{"compound": "non-crystalline AlOF", "system": "ligand transfer F* + Zn(CH3)2 → CH3* + ZnF(CH3), which hands CH3 to a top Al atom (originally bonded to 4 F and 2 O), periodic surface cell, 1.39 nm² in area", "method": "r²SCAN+rVV10", "remark": "this method missed its lab check on barriers; a higher saddle may lie on the way; a lower path may exist; a more strongly bound state lies off this path; one site of one small amorphous model; the barrier may be largely the molecule's release from another site; the starting site has a lower form", "overall energy barrier, desorption included (largest energy rise from any state to any later state) [eV]": 1.96}
{"compound": "Cl diffusion into the Al-terminated γ-TiAl(110) surface", "system": "indices of the four-atom cell, 1.5 Cl atoms/nm², from its most stable site up to 2.15 Å deep to that 2.15 to 5 Å deep", "method": "BEEF-vdW on rescaled rev-vdW-DF2 geometries", "remark": "not checked against measurements; metastable, as a structure with a displaced host atom lies lower; a lower minimum on the outer side makes the barrier from there higher; the saddle leads to a state with a displaced host atom", "overall electronic energy barrier (w/o ZPVE) [eV]": 1.90}
{"compound": "outward diffusion of B at the Rh(100) surface", "system": "1.7 B atoms/nm², from its most stable site up to 2.15 Å deep to that on the surface", "method": "BEEF-vdW on rescaled rev-vdW-DF2 geometries", "remark": "not checked against measurements", "overall electronic energy barrier (w/o ZPVE) [eV]": 0.34}
{"compound": "outward H diffusion at the Si/Ti-terminated (131) facet of C54-TiSi₂", "system": "axes a < b < c, 1.4 H atoms/nm², from the most stable site at most 2.15 Å below the surface to the most stable surface site", "method": "rev-vdW-DF2", "remark": "not checked against measurements", "overall electronic energy barrier (w/o ZPVE) [eV]": 0.19, "zero-point vibrational energy (ZPVE) correction to the barrier height [eV]": -0.06, "ν0(300 °C) [s⁻¹]": 1.1e+13}
{"compound": "migration of the Cl atom deeper into Cu at its (100) surface", "system": "chlorine at 1.7 atoms/nm², surface-to-subsurface, from the lowest-energy surface site to the lowest-energy site 2.15–4.3 Å deep", "method": "r²SCAN+rVV10 on rescaled rev-vdW-DF2 geometries", "remark": "not checked against measurements; a lower route may have been missed; the saddle leads to a state with a displaced host atom", "overall electronic energy barrier (w/o ZPVE) [eV]": 6.40}
{"compound": "clean InP(110) slab", "system": "etch step *PH2 + *PH → *P + PH3(g) (PH3 forming from PH2 and a neighbouring PH; once the site has reacted with 3 HCl), periodic surface cell, 1.47 nm² in area", "method": "r²SCAN+rVV10", "remark": "not checked against measurements; a better way to the gas may need less; a higher saddle may lie on the way; the initial surface may have a lower form; the reference surface relaxed to a lower form; the saddle covers only a later part of the step", "overall energy barrier, desorption included (largest energy rise from any state to any later state) [eV]": 1.46}
{"compound": "clean TiN(100) slab", "system": "etch step *NH2 + *NH → *N + NH3(g) (NH3 forming from NH2 and a neighbouring NH; once the site has reacted with 3 HF), periodic surface cell, 1.16 nm² in area", "method": "rev-vdW-DF2//r²SCAN+rVV10", "remark": "not checked against measurements; a better way to the gas may need less; a higher saddle may lie on the way; the initial surface may have a lower form; the reference surface relaxed to a lower form; the saddle covers only a later part of the step", "overall energy barrier, desorption included (largest energy rise from any state to any later state) [eV]": 1.49}
{"compound": "hydroxylated monoclinic HfO2(-111), with 2.3 terminal OH and 2.3 bridging OH per nm²", "system": "reaction O-H* + Mn(EtCp)2 → O-Mn(EtCp)* + EtCpH (first ligand exchange), 1.31 nm² cell", "method": "HSE06-D3(BJ)//r²SCAN+rVV10", "remark": "r2SCAN+rVV10 missed its lab check on barriers; a lower path may exist", "overall activation energy, largest rise from any state to a later one, with desorption included [eV]": 0.67}